When O vacancy in the vicinity of the a-SiO2/a-La2O3 interface (3.3 Å from interface 1 in a-SiO2, coordinated by 2 Si) is calculated with TASK (remark: one site in one model; the same calculation in HSE06 missed its lab check), the +2/0 trap level above the valence band edge of amorphous La2O3 is 0.09 eV.